{"formula": "beta-gallium(III) oxide", "sg": "#12", "case": "defect pair of a lithium-for-gallium substitution and a calcium-for-gallium substitution, charge 0, spin 1/2, on the Ga site with 4 O at a mean 1.84 Å and the Ga site with 6 O at a mean 2.00 Å, about C1 symmetry, nucleus: Ga with 4 O at 1.79 to 2.00 Å, 2.77 Å from the atom with the most spin", "xc": "HSE06", "remark": "the isotropic part lacks core polarization", "⁶⁹Ga principal hyperfine coupling constant (smallest in magnitude) [MHz]": -24.4, "intermediate-magnitude principal value of the ⁶⁹Ga hyperfine tensor [MHz]": -27.4, "largest-magnitude principal value of the ⁶⁹Ga hyperfine tensor [MHz]": -30.1}
{"formula": "wurtzite gallium nitride", "case": "defect pair of an iron-for-gallium substitution and a fluorine-for-nitrogen substitution, charge +2, spin 5/2, about Cs symmetry, nucleus: Ga with 4 N at 1.93 to 1.96 Å, 3.2 Å from the atom with the most spin, mean of 2 alike, the lower in isotropic coupling's size of 2 such", "xc": "HSE06", "remark": "the isotropic part lacks core polarization", "⁶⁹Ga principal hyperfine coupling constant (smallest in magnitude) [MHz]": 5.20, "intermediate-magnitude principal value of the ⁶⁹Ga hyperfine tensor [MHz]": 5.85, "largest-magnitude principal value of the ⁶⁹Ga hyperfine tensor [MHz]": 9.53}
{"formula": "zinc-blende GaAs", "sg": "F-43m", "case": "S on As's site next to interstitial H, charge +1, spin 1/2, about C3v symmetry, nucleus: Ga with 4 As at 2.44 to 2.45 Å, 5.86 Å from the atom with the most spin, mean of 3 alike", "xc": "HSE06", "remark": "this charge is never the stable one; the isotropic part lacks core polarization", "⁶⁹Ga principal hyperfine coupling constant (smallest in magnitude) [MHz]": 17.3, "intermediate-magnitude principal value of the ⁶⁹Ga hyperfine tensor [MHz]": 17.3, "largest-magnitude principal value of the ⁶⁹Ga hyperfine tensor [MHz]": 21.2}